Simulation summary

Compound & Method & Remark & Result \\
\hline
zinc-blende BeTe (110) with a tetragonal ZnSnAs$_{2}$ (110) overlayer & r2SCAN+rVV10 with dielectric-dependent hybrid r2SCAN band edges & not checked against measurements & valence-band edge of ZnSnAs$_{2}$ above that of BeTe 0.51 eV; conduction-band edge of ZnSnAs$_{2}$ above that of BeTe -1.59 eV \\
Zn (10-10)–monolayer SnO interface & r2SCAN+rVV10 with HSE06 band edges & this method failed a lab check: a barrier's change between two contacts, against spectra & n-SBH 1.775 eV; p-SBH 2.214 eV \\
Re(0001) on Ta-ended Ta2B(001) (CuAl2 structure) & r2SCAN+rVV10 & - & work of separation 5.48 J m-2; work of adhesion (lesser of the work of separation and twice the metal surface energy) 5.48 J m-2; Young contact angle θ$_{Y}$ 45 deg; interface distance d$_{int}$ 2.29 Å \\
Au (100)–monolayer HfSe$_{2}$ interface & r2SCAN+rVV10 with HSE06 band edges & this method failed a lab check: a barrier's change between two contacts, against spectra & n-SBH 0.265 eV; p-SBH 0.871 eV \\